{"formula": "gas-phase DEA pathway of Ir(CO)(PH3) with Ir(CO)⁻ as the ionic fragment and PH3 as the neutral fragment", "xc": "B2GP-PLYP-D3(BJ)//ωB97X-D3(BJ)", "remark": "not checked against measurements; includes a large, rough spin-orbit shift", "Eth (thermochemical, 0 K) [eV]": 0.42}
{"formula": "monoclinic HfO2", "sg": "P21/c, #14", "case": "complex formed by fluorine at an interstitial site and hydrogen at an interstitial site, charge +1, C1 symmetry, atom: the defect's H, with 1 O and 1 Hf as neighbours", "xc": "r2SCAN", "on-site force constant along the stiffest axis (all other atoms fixed) [eV/Å²]": 44.4, "self-force constant along the middle principal axis with the rest of the lattice frozen [eV/Å²]": 2.79, "lowest eigenvalue of the single-atom Hessian (all other atoms frozen) [eV/Å²]": 2.41, "EZP(H) − EZP(D) in the harmonic approximation [meV]": 91}
{"formula": "F atom transfer from adsorbed SiFCH3 to the Si-terminated NiSi2(111) surface, leaving SiCH3*", "xc": "optB88-vdW//rev-vdW-DF2", "remark": "not checked against measurements", "reaction energy at infinite separation of the adsorbed species [eV]": -0.22}
{"formula": "rearrangement of Ti(NH3)I* into Ti(NH2)(HI)* on the N/Ti termination of TiN(100)", "xc": "optB88-vdW//rev-vdW-DF2", "remark": "the same calculation in rev-vdW-DF2 missed its lab check; the barrier may be too low, as DFT didn't follow the whole path", "ETS − EIS, with the adsorbed reactant as initial state [eV]": 2.26}
{"formula": "α-cristobalite SiO2(101) with 4.9 single silanols per nm²", "case": "bis(ethylcyclopentadienyl)ruthenium adsorbed on a full inhibitor layer of (dimethylamino)trimethylsilane (bound by SiMe3(NMe2) + H* → SiC3H9* + C2H7N; 2.5 per nm²), 1.63 nm² cell, gas at 10 Pa", "xc": "transition-state theory on HSE06-D3(BJ)//r2SCAN+rVV10", "remark": "not checked against measurements; with estimated vibrations", "log10 of the equilibrium fractional coverage by the intact molecule at 250 °C, ignoring reactions": -8.6}
{"formula": "subsurface interstitial H under the Ni-terminated δ-Ni2Si(100) surface", "case": "axes b < a < c, 1.9 H atoms/nm², most stable site up to 2.15 Å deep", "xc": "rev-vdW-DF2", "maximum displacement of the host atoms [Å]": 0.81, "host-lattice distortion energy E_dist [eV]": 0.38}
{"formula": "amorphous In-Ga-Zn oxide (In:Ga:Zn = 1:2:1)", "case": "O atom (neighbours Ga at 1.84 Å (which has 4 O), In at 2.14 Å (4 O), In at 2.26 Å (5 O)), defect-free, quenched sample 2, 1 eV broadening, energy scale calibrated to ZnO's measured peak", "xc": "r2SCAN with half a core hole", "remark": "such values missed their lab check; a learned potential made the glass", "O K-edge absorption threshold (taken at a cross-section of 0.25 Mb) [eV]": 532.12, "spectral centroid Ec of the oxygen K-edge absorption in the range 528 to 548 eV [eV]": 538.41, "energy of the 1st of 2 peaks in the oxygen K-edge X-ray absorption spectrum [eV]": 533.5, "energy of the 2nd of 2 maxima in the oxygen K-edge X-ray absorption spectrum [eV]": 537.9}
{"formula": "Zr-substituted Pca2₁ HfO2, 75% of cation sites", "case": "stress-free, one quasi-random Zr24Hf8O64 cell", "xc": "r2SCAN", "remark": "not checked against measurements", "Hill bulk modulus, BH [GPa]": 210, "Hill shear modulus, GH [GPa]": 110}
{"formula": "c-BN", "case": "substitutional carbon on the nitrogen site, charge 0, spin 1/2, about C3v symmetry", "xc": "PBEsol on HSE06 geometries", "net spin magnetization summed over all B sites [electrons]": 0.21, "net spin magnetization summed over all C sites [electrons]": 0.28, "net spin magnetization summed over all N sites [electrons]": 0.52}
{"formula": "a single W adatom on monolayer 1T-HfS2", "xc": "transition-state theory on rev-vdW-DF2 with r2SCAN+rVV10's prefactor", "remark": "the same calculation in r2SCAN+rVV10 missed its lab check on barriers", "per-path rate constant for hopping in the lowest-barrier direction at 25 °C [s⁻¹]": 6.1e-05, "per-path rate constant for hopping in the lowest-barrier direction at 100 °C [s⁻¹]": 0.15, "per-path rate constant for hopping in the lowest-barrier direction at 250 °C [s⁻¹]": 1000, "per-path rate constant for hopping in the lowest-barrier direction at 400 °C [s⁻¹]": 140000}
{"formula": "aqueous conversion of [Ni(C2HO4)(H2O)5]⁺ (octahedral, triplet, ligand bound by 1 carboxyl O, protonated at carboxyl O) to [Ni(C2HO4)(H2O)4]⁺ (octahedral, triplet, ligand bound by 2 carboxyl O, protonated at carboxyl O)", "case": "balanced by liquid water; ligand, in any protonation state: oxalate", "xc": "LC-ωPBE-D3(BJ)/SMD//B3LYP-D4 with no outer waters", "remark": "not checked against measurements", "ΔG°(25 °C) [kJ/mol]": -5.3}
{"formula": "H* on Rh(111) with 13.9 pre-adsorbed F* per nm²", "case": "1.01 nm² cell", "xc": "rev-vdW-DF2", "remark": "an adsorbed atom has sunk below the surface", "shortest H–Rh bond length between adsorbate and surface [Å]": 1.85}
{"formula": "HfSb", "sg": "Cmcm, #63", "case": "r2SCAN structure, axes a < b < c", "xc": "r2SCAN", "Sharvin conductance per unit area through the (001) plane [×10¹⁵ S/m²]": 0.272, "Sharvin conductance per unit area through the (100) plane [×10¹⁵ S/m²]": 0.283, "Sharvin conductance per unit area through the (010) plane [×10¹⁵ S/m²]": 0.247, "Sharvin conductance per unit area through the (110) plane [×10¹⁵ S/m²]": 0.275, "Sharvin conductance per unit area through the (101) plane [×10¹⁵ S/m²]": 0.280, "Sharvin conductance per unit area through the (011) plane [×10¹⁵ S/m²]": 0.265}
{"formula": "InGaZnO4", "sg": "P2/m", "case": "interstitial F, with its cations ordered, net spin 1 μB at charge 0 and 0 μB at charge -1", "xc": "r2SCAN", "generalised configuration coordinate offset ΔQ between the 0 and -1 charge states [amu^½ Å]": 4.83, "largest shift in atomic position between the relaxed 0 and -1 charge states [Å]": 0.57}
{"formula": "amorphous In-Zn mixed oxide with a molar In-to-Zn ratio of 1:1", "case": "O atom (neighbours Zn at 2.00 Å (which has 4 O), Zn at 2.03 Å (4 O), Zn at 2.07 Å (4 O), In at 2.21 Å (6 O); 3.42 Å from the defect) at an O vacancy holding one H (charge +1; as H on metal; the missing O was bonded to 1 In and 3 Zn; nearest metals Zn at 1.9 Å, In at 1.9 Å, Zn at 2.1 Å, Zn at 2.6 Å and Zn at 3.3 Å)", "xc": "r2SCAN", "remark": "such values missed their lab check; a learned potential made the glass", "¹⁷O quadrupole coupling C_Q (eQV_zz/h) [MHz]": 2.81, "asymmetry parameter of the nuclear quadrupole interaction": 0.65}
{"formula": "anatase-type TiO2 containing 1 oxygen vacancy and 2 Ti-site Al for every 12 formula units", "case": "one quasi-random cell, stress-free", "xc": "HSE06 on r2SCAN+rVV10 geometries", "remark": "the same calculation in r2SCAN+rVV10 missed its lab check; these methods wrongly put other TiO2 phases below rutile", "energy difference ΔE relative to the rutile structure [meV per formula unit]": -104.6}